Computed values

## cubic Ca₄C [Pm3̄m]
DFT-r2SCAN results
largest local moment: 0.44 Bohr magnetons
magnetization: 0.16 T
modulus of the electron spin polarization P(E_F): 40 %

## In9O8 [Fm-3m], (100) surface
DFT-r2SCAN results
surface energy per unit area: 0.5 J m⁻²

## trigonal C₂₉H₄ [P3̄m1]
r2SCAN+rVV10 results
calculated electronic band gap: 0.0 eV

## hexagonal BeLaSi(112̄4) slab [P6₃/mmc]
DFT-r2SCAN results
surface energy per unit area: 1.3 J m⁻²

## tetragonal Al₅Mn₄Si₃ [P4mm]
r2SCAN+rVV10 results
mass per unit volume: 4.92 g cm⁻³
energy relative to competing phases: 38 meV/atom
crystal binding energy relative to isolated atoms: 4.21 eV per atom
D(E_F): 0.11 per eV per atom

## Si3C2 [R3m]
r2SCAN+rVV10 results
average volume per atom: 12 A^3/atom

## NaPtGa2Al4 [P4/mmm]
phonons alone in r2SCAN, at 300 K results
electron mean free path λ at 300 K (r2SCAN): 12.9 nm

## Li2ZnTiO4 [C2/m], no spin
r2SCAN+U results
mass per unit volume: 4.33 g cm⁻³

## PbCO3 [P3221]
rev-vdW-DF2 results
net magnetization: 0.0 Bohr magnetons per atom

## orthorhombic VRb₂CsTe₄ [P2₁2₁2₁]
r2SCAN+rVV10 results
formation energy: -0.9 eV per atom

## tetragonal Zn₃CdSe₂S₂ [P4̄m2], wavelength: 405, thickness: 500, diameter: 20, bias: 1.2, gap: HSE06, bands: semilocal
HSE06, with r2SCAN's spin-orbit correction results
calculated photodiode band gap: 2.20 eV

## hexagonal Ru₂B [P6₃/mmc]
DFT-r2SCAN results
compression modulus: 319 GPa

## CuNi5S4 [C2], (10-1) surface, no spin
DFT-PBEsol results
surface energy per unit area: 1.0 J m⁻²

## rhombohedral IrMnMg₂O₆ [R3]
DFT-r2SCAN results
largest local moment: 2.68 Bohr magnetons
magnetization: 0.23 T
modulus of the electron spin polarization P(E_F): 100 %
ferromagnetic stabilization energy relative to the lowest competing magnetic order: -39 meV per magnetic atom

## Ba3Sr3Au4Al4O10 [R3]
DFT-r2SCAN results
compression modulus: 80 GPa

## trigonal HfGe₂N₄ [P3̄m1]
DFT-HSE06 results
calculated electronic band gap: 2.4 eV

## rhombohedral BiLi₂SbSe₂S₂ [R3̄m]
r2SCAN+rVV10 results
average volume per atom: 22 A^3/atom

## PbHfV2O8 [P-1]
r2SCAN+U results
average volume per atom: 12 A^3/atom

## rhombohedral TaCsF₆(145̄0) slab [R3̄]
r2SCAN+rVV10 results
surface energy per unit area: 0.2 J m⁻²

## CuPdO2 [Pmna], temperature: 300, mass of: Pd, mass: 195.0
Boltzmann equation in r2SCAN+U, with Pd's mass set to 195 results
remark: without scattering by spins
κ_l,avg (300 K, BTE, r2SCAN+U, mass of one element modified): 49.53 W/(m K)
κ_L along the highest-κ_L direction with one element's mass modified (BTE, r²SCAN+U, 300 K): 51.77 W/(m K)
r2SCAN+U BTE phonon thermal conductivity κ_ph in the direction of poorest heat conduction at 300 K, with one element's atomic mass changed: 45.68 W/(m K)
ratio of highest to lowest directional lattice thermal conductivity at 300 K from the Boltzmann transport equation with r2SCAN+U and a modified atomic mass for one element: 1.13
average isotopically pure lattice thermal conductivity at 300 K (BTE, r2SCAN+U, atomic mass of one element modified): 54.26 W/(m K)
lattice thermal conductivity along the a axis at 300 K from the Boltzmann transport equation using r²SCAN+U, with the mass of one element altered: 51.14 W/(m K)

## tetragonal Au₃PdH [P4/mmm]
DFT-PBEsol results
formation energy: 0.0 eV per atom

## monoclinic GaMgGeAs₃ [Cc]
r2SCAN+rVV10 results
rigidity modulus: 33 GPa
modulus of elasticity in tension: 84 GPa

## hexagonal Mo₂NbKSi₆N₁₂ [P6̄2m]
DFT-r2SCAN results
average volume per atom: 12 A^3/atom

## monoclinic Zn₂CdMgP₄ [P2₁]
HSE06, on the structure from r2SCAN results
optical dielectric constant ε_∞ calculated with HSE06: 11.41